First-principles data

r²SCAN predicts that interstitial S in Pt (Fm-3m) (most stable site, S next to 4 Pt) (remark: run without spin, though r2SCAN would give the crystal moments) has a minimum S-Pt distance of 2.10 Å and a distance between the S atom and the closest Pt site of the perfect lattice of 1.71 Å.